zinc-blende ZnS (F-43m) was studied in r²SCAN+rVV10, where its ρ_calc equals 4.18 g/cc, its decomposition energy ΔE_d (compound minus competing phases) equals -571 meV/atom and its atomization energy per atom equals 3.35 eV atom⁻¹. When it is measured, the density is 4080 kg/m³ (polycrystal, standard CVD) and the cohesive energy is 609 kJ/mol, or 3.16 eV per atom (zinc blende).
Within r²SCAN+rVV10, rhombohedral NaGeO(OH)3 (R-3) is found to have a ρ_calc of 2.92 g/cc, a decomposition energy ΔE_d (compound minus competing phases) of 18 meV/atom and an atomization energy per atom of 4.13 eV atom⁻¹.
trigonal Ti2Pt2N (P-3m1) was studied in r²SCAN, where its ρ_calc equals 12.61 g/cc, its atomization energy per atom equals 6.32 eV atom⁻¹ and its density of states at the Fermi level equals 0.567 per eV per atom.
rhombohedral Gd6MnO12 (R-3) was studied in r²SCAN, where its ρ_calc equals 7.65 g/cc, its atomization energy per atom equals 6.45 eV atom⁻¹ and its density of states at the Fermi level equals 0.293 per eV per atom.
alpha-Sr2CrO4 (I4/mmm) was studied in r²SCAN+U, where its ρ_calc equals 5.29 g/cc and its decomposition energy ΔE_d (compound minus competing phases) equals 8 meV/atom.
hexagonal LiBC (P6_3/mmc) was studied in r²SCAN, where its ρ_calc equals 2.17 g/cc, its decomposition energy ΔE_d (compound minus competing phases) equals -87 meV/atom and its atomization energy per atom equals 5.58 eV atom⁻¹.
Within r²SCAN, hexagonal Be4MoN4 (P6_3mc) is found to have a ρ_calc of 4.51 g/cc, a decomposition energy ΔE_d (compound minus competing phases) of 21 meV/atom and an atomization energy per atom of 5.49 eV atom⁻¹.
Within r²SCAN, La3Cr2N6 (I4/mmm) is found to have a ρ_calc of 6.77 g/cc, a decomposition energy ΔE_d (compound minus competing phases) of 111 meV/atom, an atomization energy per atom of 5.51 eV atom⁻¹ and a density of states at the Fermi level of 0.37 per eV per atom.
monoclinic PbZrO4 (Pc) was studied in r²SCAN, where its ρ_calc equals 7.96 g/cc and its atomization energy per atom equals 5.63 eV atom⁻¹.
Within r²SCAN, LaO(O2) (Cmcm) is found to have a ρ_calc of 5.76 g/cc, a decomposition energy ΔE_d (compound minus competing phases) of 59 meV/atom and an atomization energy per atom of 5.42 eV atom⁻¹.
orthorhombic Pd9Au2Hg2SnSb2 (Cmmm) was studied in r²SCAN, where its ρ_calc equals 12.29 g/cc, its atomization energy per atom equals 3.64 eV atom⁻¹ and its density of states at the Fermi level equals 0.333 per eV per atom.
Within r²SCAN, orthorhombic NiIrGe3 (Pnma) is found to have a ρ_calc of 9.87 g/cc, a decomposition energy ΔE_d (compound minus competing phases) of 49 meV/atom, an atomization energy per atom of 4.89 eV atom⁻¹ and a density of states at the Fermi level of 0.24 per eV per atom.
Within r²SCAN, AuBeAl (F-43m) is found to have a ρ_calc of 8.02 g/cc, an atomization energy per atom of 3.77 eV atom⁻¹ and a density of states at the Fermi level of 0.34 per eV per atom.
tetragonal Na4Li2PtAs4 (P4/mnc) was studied in r²SCAN+rVV10, where its ρ_calc equals 4.98 g/cc, its decomposition energy ΔE_d (compound minus competing phases) equals 155 meV/atom and its atomization energy per atom equals 2.86 eV atom⁻¹.
Ti6ON2 (P-31m) was studied in r²SCAN, where its ρ_calc equals 4.99 g/cc, its decomposition energy ΔE_d (compound minus competing phases) equals 15 meV/atom, its atomization energy per atom equals 6.12 eV atom⁻¹ and its density of states at the Fermi level equals 0.67 per eV per atom.
orthorhombic Ba3GeO (Pbcm) was studied in r²SCAN+rVV10, where its ρ_calc equals 5.46 g/cc, its decomposition energy ΔE_d (compound minus competing phases) equals -32 meV/atom and its atomization energy per atom equals 4.28 eV atom⁻¹.
rhombohedral Na8UO6 (R-3) was studied in r²SCAN, where its ρ_calc equals 4.19 g/cc, its decomposition energy ΔE_d (compound minus competing phases) equals 117 meV/atom and its atomization energy per atom equals 3.95 eV atom⁻¹.
orthorhombic ZrSn (Cmcm) was studied in r²SCAN, where its ρ_calc equals 7.53 g/cc, its decomposition energy ΔE_d (compound minus competing phases) equals 95 meV/atom, its atomization energy per atom equals 4.95 eV atom⁻¹ and its density of states at the Fermi level equals 0.49 per eV per atom.
triclinic SrW2O7 (P-1) was studied in r²SCAN, where its ρ_calc equals 6.72 g/cc, its decomposition energy ΔE_d (compound minus competing phases) equals 42 meV/atom and its atomization energy per atom equals 6.38 eV atom⁻¹.
tetragonal Y2Mo2O7 (I4_1/a) was studied in r²SCAN+U, where its ρ_calc equals 5.86 g/cc and its decomposition energy ΔE_d (compound minus competing phases) equals -24 meV/atom.
Within r²SCAN+rVV10, trigonal CsLuZn2Te4 (P-3m1) is found to have a ρ_calc of 6.00 g/cc, a decomposition energy ΔE_d (compound minus competing phases) of 66 meV/atom and an atomization energy per atom of 3.35 eV atom⁻¹.
Within r²SCAN, ThRh3Ag2 (P-3m1) is found to have a ρ_calc of 12.06 g/cc, an atomization energy per atom of 5.09 eV atom⁻¹ and a density of states at the Fermi level of 0.604 per eV per atom.
trigonal Ta3S4 (P-3m1) was studied in r²SCAN+rVV10, where its ρ_calc equals 9.41 g/cc, its decomposition energy ΔE_d (compound minus competing phases) equals 63 meV/atom, its atomization energy per atom equals 6.46 eV atom⁻¹ and its density of states at the Fermi level equals 0.26 per eV per atom.
Within r²SCAN, rhombohedral Ti2CBi2 (R-3m) is found to have a ρ_calc of 8.50 g/cc, a decomposition energy ΔE_d (compound minus competing phases) of 2 meV/atom, an atomization energy per atom of 4.85 eV atom⁻¹ and a density of states at the Fermi level of 0.48 per eV per atom.